Within HSE06 hybrid DFT, silicon at the yttrium position in cubic O3Y2 (No. 206) (charge 0, spin 1/2, on the Y site with 6 O at a mean 2.28 Å, about C1 symmetry, nucleus: Y with 6 O at 2.20 to 2.65 Å, with the most spin) (remark: hardly checked against measurements for such a metal; this charge is never the stable one; the orbital term is left out, and may be large; the isotropic part lacks core polarization) is found to have a smallest-magnitude principal value of the ⁸⁹Y hyperfine tensor of -75.0 MHz, an intermediate-magnitude principal value of the ⁸⁹Y hyperfine tensor of -76.2 MHz and a largest-magnitude principal component of A(⁸⁹Y) of -88.3 MHz.